First-principles data

[r2SCAN meta-GGA] ScPd2Cu [Fm-3m, No. 225]: bare conduction-electron plasma energy E_p = 5.82 eV, lowest plasmon energy ħω_pl = 9.34 eV, total solar absorptance of an opaque surface = 40 %, T_lum (film thickness 10 nm) = 31 %, interband ε_2 averaged over 800–2500 nm = 18
[r2SCAN meta-GGA] Ni3Sb2Se2 [C2/m]: bare conduction-electron plasma energy E_p = 4.07 eV, lowest principal unscreened plasma frequency = 3.25 eV, lowest plasmon energy ħω_pl = 18.80 eV, quasi-static Q_LSPR (−ε_1/ε_2) at 633 nm = 0.29, total solar absorptance of an opaque surface = 38 %, T_lum (film thickness 10 nm) = 25 %